Calculations on a Ta atom (in C12H29N3Ta; bonded to 3 N, and to 2 O of the surface) of the adsorbed product of the step O-H* + Ta(NtBu)(NEt2)3 → O-Ta(NtBu)(NEt2)2* + HNEt2 on hydroxylated monoclinic HfO2 (-111) facet with 2.3 terminal OH and 2.3 μ-OH groups per nm² (surface coverage 0.76 nm⁻²) with r2SCAN ΔSCF on r2SCAN+rVV10 geometries (remark: not checked against measurements; the product may have lower forms; less sure for a transition metal in a compound) yield a core-level Ta 4f7/2 binding-energy shift (relative to Ta bonded to 4 N in gaseous Ta(NtBu)(NEt2)3) of 1.19 eV, an initial-state part of the Ta 4f7/2 shift (relative to Ta bonded to 4 N in gaseous Ta(NtBu)(NEt2)3) of 2.16 eV and a final-state (screening) part of the Ta 4f7/2 shift (relative to Ta bonded to 4 N in gaseous Ta(NtBu)(NEt2)3) of -0.97 eV. With rev-vdW-DF2, we obtain for the reaction N2H4* → 2 NH2* on Ru(10-15) precovered with 1.2 chd per nm² (1.69 nm² cell, chd: 1,3-cyclohexadiene) a TS bond distance of the cleaving N–N bond of 1.79 Å, an absolute value of the transition-state imaginary frequency, frozen slab of 465 cm⁻¹, a Q_ads^TS (Bader, net) of -0.06 e and a ZPE difference between transition state and initial state of -0.10 eV. With r2SCAN+rVV10, we obtain for ZrO2:Ga (6.25 cat%) in the monoclinic P21/c phase with compensating V_O on 1.56% of sites (in-plane cell vectors of the polar phase's (111) plane scaled by +1% biaxial strain, own orientation of lowest energy, one special quasi-random Zr30Ga2O63 cell) (remark: not checked against measurements) a relative energy with respect to the ferroelectric Pca2_1 film of 35.3 meV per formula unit. With PBE0-D3(BJ)//ωB97X-D3(BJ), we obtain for the gas-phase dissociative electron attachment e⁻ + Hf(OMe)4(NMe3) → Hf(OMe)3(NMe3)⁻ + OCH3 (remark: not checked against measurements) a 0 K thermochemical limit for the reaction of 5.08 eV. Calculations on interstitial Ar in ZrSi2 (space group Cmcm) (Ar takes a site of Si and pushes that atom out, under 1 bar of Ar, if no compound forms) with r2SCAN+rVV10 on rescaled r2SCAN geometries (remark: not checked against measurements) yield a common logarithm of the equilibrium Ar-to-host atom ratio in solid solution at 100 °C of -116.2, a common logarithm of the equilibrium Ar-to-host atom ratio in solid solution at 400 °C of -67.4 and a common logarithm of the equilibrium Ar-to-host atom ratio in solid solution at 800 °C of -44.7. With RPBE on rescaled r2SCAN geometries, we obtain for a substrate-free layer, 1.07 nm thick, parallel to the (100) plane of cubic Al2Sc intermetallic (space group No. 227) (11-layer slab, Al-terminated on both sides) (remark: not checked against measurements) an energy per atom relative to the bulk crystal at 0 K (excess atoms referenced to Al metal) of 0.260 eV atom⁻¹ and an E_excess/A_nominal at 0 K (surplus atoms vs. metallic Al) of 1.21 J/m^2. With LAK on r2SCAN geometries, we obtain for BAs (F-43m) with Mg on 3.12% of the B sites (1.1×10²¹ cm⁻³) (periodic array of neutral dopants, at the undoped r2SCAN lattice, no spin-orbit coupling) (remark: not checked against measurements) a doping shift ΔE_v of the lowest-energy component of the split VB edge of -0.901 eV, a spectral weight carried by the lowest component of the split valence band maximum of 18 %, a change in energy with doping of the next-to-lowest level arising from valence band edge splitting of 0.271 eV and a VBM spectral weight (second split component from the bottom) of 79 %. With r²SCAN, we obtain for a Zn atom (bonded to 5 O; 3.48 Å from the defect) at an O vacancy holding one H (charge -1; as H on metal; the missing O was bonded to 1 In, 2 Ga and 1 Zn; nearest metals Zn at 1.9 Å, Ga at 1.9 Å, In at 2.5 Å, Ga at 2.9 Å and Ga at 3.1 Å) in amorphous InGaZnO4 (remark: such values missed their lab check; a learned potential made the glass; it may ionize in a larger cell; metals trap two of the electrons, and in HSE06 such forms are almost never as stable as charge +1; includes a lasting rearrangement of the glass) a zinc-67 quadrupolar coupling C_Q of 22.0 MHz and an EFG asymmetry parameter η of 0.30. With PBEsol on r2SCAN geometries, we obtain for Sc on the Al site in cubic ruthenium aluminide (space group No. 221) (rich limits from the elemental reference phases or the onset of spontaneous vacancy formation, neglecting secondary compound phases) (remark: not checked against measurements) a Sc impurity formation energy in the Ru-rich limit, referenced to bulk Sc of -0.93 eV and a Sc impurity formation energy in the Al-rich limit, referenced to bulk Sc of 0.32 eV. Calculations on one NH3 molecule in amorphous As2Se3 (at one cell's bottleneck, centred 2.09 Å from the nearest atom of the undisturbed glass, closest contact N to As 2.48 Å) with rev-vdW-DF2 on r2SCAN+rVV10 geometries (remark: not checked against measurements; a learned potential made the glass; a lower path may be missing) yield an activation energy for permeation, from the gas phase to the top of the easiest path through the glass of 0.05 eV. With optB88-vdW//rev-vdW-DF2, we obtain for CHCHNH2 on Al-terminated NiAl(100) (remark: the same calculation in rev-vdW-DF2 missed its lab check) an energy of formation from CH4(g), NH3(g) and H2(g) of 0.41 eV. Calculations on S on C's site next to a vacancy of C in 4H-SiC (space group P63mc) (4H polytype, charge +2, Cs symmetry, atom: the defect's S, with 4 Si as neighbours) with HSE06 at r2SCAN's lattice yield an Einstein frequency along the stiffest axis (all other atoms fixed) of 405 cm⁻¹. Calculations on the etch step (*Ge)Ge(OH)3 + HF(g) → *GeH + GeF(OH)3(g) (HF breaking the last Ge-Ge back bond; once the site has reacted with 2 H2O) on H-terminated Ge(100)-(2×1) (one H per dimer atom) (in-plane cell area of 1.28 nm²) with RPBE//r2SCAN+rVV10 (remark: not checked against measurements; may include the relief of strain in an etched pit) yield a ΔE (separated reactants → separated products) of -0.66 eV, an E(adsorbed products) − E(separated reactants) of -0.38 eV and a desorption energy E_des of the volatile product of -0.28 eV. Calculations on interstitial Sn in ZrC (space group Fm-3m) with RPBE on r2SCAN geometries (remark: not checked against measurements; it pushes an atom of C off its site) yield a dissolution energy of Sn, referenced to bulk Sn of 8.30 eV. With a mean-field microkinetic model on r2SCAN+rVV10//rev-vdW-DF2 (worse than guessing on published processes), we obtain for thermal ALD of Rh on Rh(111) from [RhCl(PF3)2]2, then NH3, then H2 (doses: 10 Pa for 2 s then 100 Pa for 10 s then 100 Pa for 10 s, with 5 s purges) (remark: this model missed its lab check; the slab's lower magnetic state isn't used) a T_low of the atomic layer deposition window, scanned from 50 to 400 °C of 125 °C and an upper temperature limit of the ALD window (scanned from 50 to 400 °C) of 275 °C. Calculations on the reaction of Ta(CH3)2Cl2I with HI to form Ta(CH3)Cl2I2 and CH4 in the gas phase with transition-state theory with Eckart tunneling on ωB97M-V//ωB97X-D3(BJ) (remark: this method missed its lab check on rates) yield a log10 rate constant (cm3 molecule-1 s-1, 100 °C, high-P limit) of -20.7, a log10 rate constant (cm3 molecule-1 s-1, 200 °C, high-P limit) of -19.4, a log10 rate constant (cm3 molecule-1 s-1, 300 °C, high-P limit) of -18.4 and a log10 rate constant (cm3 molecule-1 s-1, 400 °C, high-P limit) of -17.7. With GGA-PBEsol, we obtain for a single Co adatom on Cu(111) with Mo in a quarter of its top layer (remark: functionals disagree on its spin; the added element's arrangement is assumed) a ΔE for adatom–surface atom exchange of -1.169 eV. With HSE06 on r2SCAN+rVV10 geometries, we obtain for wurtzite GaN with Zn on 25% of the cation sites and W on 8.33% of the cation sites (stress-free, one quasi-random Ga32Zn12W4N48 cell, lowest unconstrained path found for polarization reversal in 48 formula units) a calculated band-gap energy (at the transition state) of 1.05 eV. With r²SCAN, we obtain for an O atom (bonded to 3 Zn; 3.44 Å from the defect) at interstitial H (charge +1; as a hydroxyl; nearest metals Zn at 2.4 Å, Zn at 2.5 Å, Zn at 2.5 Å, Zn at 2.6 Å and In at 2.7 Å) in amorphous indium zinc oxide with an atomic In:Zn ratio of 1:5 (remark: such values missed their lab check; a learned potential made the glass) a ¹⁷O QCC (C_Q) of 4.44 MHz and an EFG asymmetry parameter η of 0.84. With r2SCAN+rVV10, we obtain for one adsorbed W atom on a (111)-oriented Al substrate compressed by 3% along both in-plane directions (remark: this method missed its lab check on metal adatoms; a lower site may have been missed; one such structure, met by chance) an adsorption energy from the free atom, once it has entered or rearranged the surface of -7.380 eV. Calculations on a Si atom (bonded to 1 B at 2.08 Å and 3 Si at 2.38 to 2.46 Å; bonded to the added B; 1.6 Å into the Si from the Si/SiO2 interface at the channel's lower face) at a Si dangling bond (backed by two Si and one O) with B in place of the Si (charge 0; 1.0 Å into the Si from the Si/SiO2 interface at the channel's lower face) in a stack of La-doped HfO2/SiO2 on Si(001) with HSE06 ΔSCF (remark: atoms' shifts narrowly missed their lab check; one small model of the interface; the frozen core made Si's shifts 12% too large in test molecules) yield a Si 2p CLS vs. the average BE inside defect-free Si of 0.03 eV. With r2SCAN+rVV10, we obtain for the reaction O-H* + Ge(OMe)4 → O-Ge(OMe)3* + MeOH (first ligand exchange) on α-cristobalite SiO2(101) surface with 4.9 single silanol groups/nm² (simulation cell of area 1.63 nm²) an energy of the slab's highest occupied state with respect to vacuum prior to reaction of -8.31 eV, a lowest unoccupied orbital energy of the unreacted slab on the vacuum scale of -1.60 eV and a Δμ_⊥ per cell (TS minus unreacted surface, positive toward vacuum) of 0.62 e Å. Calculations on Ta in solid solution in tetragonal niobium trialuminide (space group No. 139) (rich limits from the elemental reference phases or the onset of spontaneous vacancy formation, neglecting secondary compound phases) with optB86b-vdW on r2SCAN geometries (remark: the same calculation in r2SCAN missed its lab check; this route is in doubt) yield an activation energy for Al-vacancy-mediated diffusion at equilibrium under Nb-rich conditions, referenced to the most stable site of 2.82 eV and an activation energy for Al-vacancy-mediated diffusion at equilibrium under Al-rich conditions, referenced to the most stable site of 5.62 eV. Calculations on the reaction of SiBr2Cl2 with HCl to form SiBrCl3 and HBr in the gas phase with CCSD(T)//ωB97X-D3(BJ) yield a ΔH of reaction at 298 K of -5.6 kJ/mol. With r²SCAN, we obtain for the Si–O complex (Si(Ga)–O(As)) in cubic gallium arsenide (charge +2, Cs symmetry, local vibrational mode: the 3rd highest of 4) a fractional contribution of the defect's silicon atom to the kinetic energy of the mode of 0.46, a fractional contribution of the defect's oxygen atom to the kinetic energy of the mode of 0.42, a kinetic energy fraction of the mode localized on a Ga neighbor at 1.98 Å from the defect O of 0.05, a fraction of the mode's kinetic energy on one As atom 2.40 Å from the defect Si atom of 0.03 and an angle between ⟨100⟩ and the displacement of the defect Si atom of 10 °. With GGA-PBEsol, we obtain for Ti randomly substituted for W in hexagonal tungsten carbide (space group No. 187) (W-site fraction 24%, overall site fraction 11.8/100) a typical Ti–Ti nearest-neighbor distance of 2.84 Å, a typical separation of Ti from its nearest W neighbour of 2.80 Å, a typical separation of Ti from its nearest C neighbour of 2.18 Å, a typical W–W nearest-neighbor distance of 2.81 Å, a typical separation of W from its nearest C neighbour of 2.16 Å and a typical C–C nearest-neighbor distance of 2.78 Å. Calculations on an O atom (bonded to 1 In and 2 Ga; 2.58 Å from the defect) at an O vacancy (charge +2; the missing O was bonded to 3 In and 1 Ga; nearest metals In at 2.3 Å, In at 2.4 Å, Ga at 2.4 Å, In at 2.5 Å and Ga at 3.7 Å) in amorphous multicomponent oxide with In, Ga and Zn cations in a mole ratio of 3:2:1 with r²SCAN (remark: not checked against measurements; a learned potential made the glass; without the cell's charged background, about 0.2 eV higher per unit of positive charge; with the core hole its sign may differ) yield an initial-state O 1s core-level binding energy shift relative to the O average in the defect-free film of -0.30 eV and an initial-state oxygen 1s core-electron binding energy minus that of the same atom without the defect of -0.26 eV. With HSE, we obtain for the In–C complex (In(Si)–C(Si)) in silicon-I (charge 0, spin 1/2, about Cs symmetry, nucleus: Si with 4 Si at 2.36 Å, 3.78 Å from the atom with the most spin, mean of 2 alike, the higher in isotropic coupling's size of 2 such) (remark: the cell is far too small for this state; the isotropic part lacks core polarization) a smallest-magnitude principal value of the ²⁹Si hyperfine tensor of 0.17 MHz, a ²⁹Si hyperfine parameter A_2 (principal values ordered by magnitude) of -0.25 MHz and a silicon-29 hyperfine interaction along the principal axis of strongest coupling of -11.6 MHz. Calculations on Ce on the Al site in normal spinel magnesium aluminate with HSE (remark: less sure for a partly filled d or f shell; the host's gap may be too narrow; not checked against measurements) yield a charge-state transition level (+/0) referenced to the VBM of 3.83 eV and a charge-state transition level (+/0) under the CBM of 3.35 eV. Calculations on an In atom (bonded to 6 O at 2.03 to 2.45 Å) in amorphous multicomponent oxide with In, Ga and Zn cations in a mole ratio of 2:1:3 (no defects, quench #4) with LAK on r2SCAN geometries (remark: such values missed their lab check, which had only other elements; a learned potential made the glass) yield a ¹¹⁵In NQCC (C_Q) of -331 MHz. Calculations on a Cl atom (in Cl3Ti; bonded to Ti) of the adsorbed product of the step TiCl4 → TiCl3* + Cl* on clean AlN(10-10) surface (surface coverage 1.08 nm⁻²) with r2SCAN+rVV10 (remark: the product may have lower forms) yield a r(Cl-Ti) of 2.24 Å and a height z (z = 0 at the top heavy atom of the adsorbate-free surface) of 3.6 Å. Calculations on an In atom (bonded to 6 O; 2.37 Å from the defect) at interstitial H (charge -1; as a hydroxyl; nearest metals In at 2.4 Å, In at 2.5 Å, In at 2.5 Å, In at 2.6 Å and Ga at 3.0 Å) in amorphous indium gallium oxide with an atomic In:Ga ratio of 2:1 with HSE06 on r2SCAN geometries (remark: such values missed their lab check, which had only other elements; a learned potential made the glass; metals trap two of the electrons, and in HSE06 such forms are almost never as stable as charge +1; includes a lasting rearrangement of the glass) yield a ¹¹⁵In NQCC (C_Q) of -203 MHz.